Task: estimate the r²SCAN+rVV10 result for CuAu-type copper indium telluride.
Answer: calculated band gap 0.32 eV
Experimentally, CuInTe2 (chalcopyrite, I-42d) has a band gap of 0.95 eV (298 K).